DFT results

Sr2Mg5Ga3 intermetallic [Amm2, #38]
functional: BEEF-vdW
remark: doubtful: the cell and its end members may not have kept one structure
energy of mixing ΔE_mix (reference states: SrGa4 and SrMg4, both in space group I4/mmm): -101.0 meV atom⁻¹